Computed values

r2SCAN gives Ga5P2As3(100) surface (Imm2, orthorhombic) (3.9 Å thick film) an ionization potential of 5.61 eV.
HSE06 gives OsRuAs4(110) surface (P2/m, monoclinic) (5.3 Å thick film) an ionization potential of 4.85 eV.
HSE06@PBE predicts that a (110)-oriented surface of AgAlTe2 (silver aluminum ditelluride) (I-42d, tetragonal) (13.2 Å thick film) has an ionization potential of 5.80 eV.
PBEsol gives the (110) surface of Sc4AlN5 (I4/m) (9.8 Å film) an ionization potential of 3.58 eV.
rVV10 predicts that a sheet of SnBiSbTe4 (R-3m) (1 layer) (remark: doubtful) has an ionization potential of 5.20 eV.
PBEsol gives a freestanding sheet of Mo3TeSe5 (remark: doubtful) an ionization potential of 5.10 eV.
LDA predicts that monoclinic gallium sesquioxide(001) surface (16.8 Å thick film) has an ionization potential of 7.07 eV.
LDA predicts that γ-tin difluoride(001) surface (8.2 Å thick film) has an ionization potential of 6.05 eV.
HSE06@PBE predicts that a sheet of SnGeSe2 (P21/m) (2 layers) has an ionization potential of 4.93 eV.
HSE06 predicts that Ga3Al2AsSb4(100) surface (Imm2, orthorhombic) (8.6 Å thick film) has an ionization potential of 5.11 eV.
LDA gives 2H-carborundum(10-10) surface (P63mc, hexagonal) (10.7 Å film with H-terminated surfaces) an ionization potential of 4.91 eV.
r2SCAN+D3(BJ) gives a sheet of Mg2H2O3 (P-3m1) (1 layer) an ionization potential of 3.99 eV.
In experiments on AlN (P63mc), the ionisation energy is 9.5 eV (air-exposed epitaxial film, unchanged after sputter and anneal, synchrotron ARUPS). r2SCAN predicts that a (110)-oriented surface of AlN (aluminium nitride) (F-43m, cubic) (4.6 Å thick film) has an ionization potential of 5.38 eV.
In the lab, InAs (F-43m) shows an ionisation energy of 5.3 eV (photoemission threshold). r2SCAN predicts that 2H-indium monoarsenide(10-10) surface (14.9 Å thick film) has an ionization potential of 5.08 eV.
PBE gives In2NP(11-20) surface (P3m1, trigonal) (5.8 Å thick film) an ionization potential of 5.18 eV.
PBE gives a freestanding sheet of PbZnO2 (P4mm, tetragonal) (3 ML) (remark: doubtful) an ionization potential of 4.12 eV.